Computed values

With BEEF-vdW + harmonic transition-state theory on rescaled rev-vdW-DF2 geometries and vibrations, we obtain for N diffusion toward the bulk at the W(110) surface (weakest-bound of 6 N adatoms per supercell (10.5 atoms/nm²), from its preferred subsurface site in the top 2.15 Å to its preferred site 2.15 to 4.3 Å below the surface, others still adsorbed) (remark: not checked against measurements) a log10 of the rate constant in s⁻¹ (200 °C) of -8.9, a log10 of the rate constant in s⁻¹ (300 °C) of -5.1 and a log10 of the rate constant in s⁻¹ (400 °C) of -2.4. Calculations on the reaction Ge-S + HCl → Ge-Cl + H-S of one molecule with one Ge-S bond in GeS2 (amorphous) (attack on Ge bonded to 4 S, cleaving one typical 2.27 Å bond to S that bridges 2 Ge at 82°) with transition-state theory on r²SCAN+rVV10 (remark: not checked against measurements; a learned potential made the glass; may be several orders of magnitude too high; a higher saddle may lie on the way; no tunnelling or back reaction) yield a log10 of the rate constant in s⁻¹ (once the molecule is beside the bond, 25 °C) of -8.4 and a log10 of the rate per bond in s⁻¹ (in equilibrium with the gas at 1 bar, 25 °C) of -9.8. Calculations on inward Cl diffusion at the tetragonal MoSi2(110) surface with Mo/Si termination (1.9 Cl per nm², inward diffusion, most stable site on the surface to most stable site at 2.15–4.3 Å depth) with RPBE + harmonic transition-state theory on rescaled rev-vdW-DF2 geometries and vibrations (remark: not checked against measurements; a lower route may have been missed; the saddle leads to a state with a displaced host atom) yield a log10 of the rate constant in s⁻¹ (200 °C) of -92.9, a log10 of the rate constant in s⁻¹ (300 °C) of -74.7 and a log10 of the rate constant in s⁻¹ (400 °C) of -61.9. Calculations on the reaction Ge-O + HCl → Ge-Cl + H-O of one molecule with one Ge-O bond in GeO2 (amorphous) (attack on Ge bonded to 4 O, cleaving one typical 1.75 Å bond to O that bridges 2 Ge at 126°) with transition-state theory on r²SCAN+rVV10 (remark: not checked against measurements; a learned potential made the glass; may be several orders of magnitude too high; the highest of 2 saddles; no tunnelling or back reaction) yield a log10 of the rate constant in s⁻¹ (once the molecule is beside the bond, 25 °C) of -4.9 and a log10 of the rate per bond in s⁻¹ (in equilibrium with the gas at 1 bar, 25 °C) of -6.3.